Formula, System, Theory, Remark, Energy of the heaped or upright form less the flat-lying form [eV]
supported Rh_4 cluster on a single layer of MoS2, "adsorption only, no surface reaction", r2SCAN+rVV10, this method missed its lab check, -0.42